First-principles data

## PtSn2, film, in (111) orientation,, thickness ≈ 11 Å, Ru substituted for the outermost Sn
PBEsol results
net magnetic moment μ: 0.2 μ_B/atom

## Ir (iridium), film, in (001) orientation,, thickness ≈ 10 Å, Co substituted for the outermost Ir
vdW-DF results
net magnetic moment μ: 0.8 μ_B/atom